Calculated properties

OH-terminated α-cristobalite SiO$_{2}$(101) with 4.9 OH nm⁻² as single silanols, reaction O-SiH3* + H2Se → O-SiH2(SeH)* + H2 (co-reactant's ligand exchange; following O-H* + SiH3(NiPr2) → O-SiH3* + HNiPr2; the grafted Si is bonded to one O of the surface), simulation cell of area 1.63 nm² | HSE06-D3(BJ)//r2SCAN+rVV10 with a CCSD(T) cluster correction (remark: not checked against measurements) | E$_{ads}$ before reaction (negative = bound) -0.46 eV | E(separated products) − E(separated reactants) -0.71 eV | energy of the adsorbed products relative to the separated reactants, prior to desorption -0.82 eV | energy required to desorb the gaseous product 0.10 eV
Si(110), with one H on each top Si atom, etch step (*Si)(*SiH)2Si• + CF4(g) → (*Si)(*SiH)2SiF + CF3(g) (the dangling bond taking F from CF4), 1.25 nm² cell | HSE06-D3(BJ)//r2SCAN+rVV10 with a CCSD(T) cluster correction (remark: not checked against measurements) | E$_{ads}$ of the reactant (negative if bound) -0.12 eV | E(separated products) − E(separated reactants) -0.21 eV | ΔE (separated reactants → adsorbed products) -0.35 eV | E$_{des}$ of the gaseous product 0.14 eV
H-passivated Ge(100)-(2×1), each dimer atom bonded to one H, reaction Ge-H* + SiH2(NEt2)2 → Ge-SiH2(NEt2)* + HNEt2 (ligand exchange on a hydrogen-ended surface), surface supercell of 1.28 nm² | RPBE//r2SCAN+rVV10 (remark: not checked against measurements) | reactant adsorption energy (negative if bound) 0.57 eV | energy of reaction between isolated reactants and isolated products 0.09 eV | ΔE$_{rxn}$ from the separated reactants to the adsorbed products, prior to desorption 0.47 eV | ΔE$_{des}$ of the gaseous product -0.38 eV
bare a-HfO$_{2}$ slab, etch step SF6(g) → F (on 1 Hf) + SF5 (on 1 Hf and 1 O) (SF6 breaking its S-F bond), cell area 1.19 nm² | RPBE//r2SCAN+rVV10 (remark: not checked against measurements; one patch of a glass that a learned potential made) | reactant adsorption energy before reaction (negative means binding) 0.36 eV | energy of the product relative to the separated reactants -0.55 eV | reaction energy of the same dissociation from separated reactants to the lowest-energy product found (bonding may differ from the equation) -1.21 eV
bare rutile GeO$_{2}$(110) slab, etch step Br2(g) → Br (on 1 Ge) + Br (on 1 O) (Br2 breaking its Br-Br bond), in-plane cell area of 1.07 nm² | r2SCAN+rVV10 (remark: not checked against measurements; sensitive to the slab's thickness) | E$_{ads}$ of the reactant (negative if bound) -0.75 eV | energy change on forming the product from the separated reactants -0.49 eV
unterminated a-Al$_{2}$O$_{3}$ slab, etch step CCl4(g) → CCl3 (near the surface, with no covalent bond to it) + Cl (on 1 Al), with the surface's Al-O formed, where the CCl3 is held as a cation (CCl4 breaking its C-Cl bond), in-plane cell area of 1.11 nm² | rev-vdW-DF2//r2SCAN+rVV10 (remark: not checked against measurements; one patch of a glass that a learned potential made) | E$_{ads}$ of the reactant (negative if bound) -0.63 eV | energy change on forming the product from the separated reactants -0.49 eV
NH$_{2}$/NH-terminated β-Si$_{3}$N$_{4}$(0001) (6.0 and 6.0 nm⁻², respectively), reaction N-SiH(NMe2)2* + N → N-SiH(NMe2)(NMeCH2)* + NH (hydrogen abstraction by a radical; following N-H* + SiH(NMe2)3 → N-SiH(NMe2)2* + HNMe2; the grafted Si is bonded to one NH of the surface), simulation cell of area 1.50 nm² | RPBE//r2SCAN+rVV10 (remark: not checked against measurements; no other adsorption site was searched) | E$_{ads}$ before reaction (negative = bound) 0.06 eV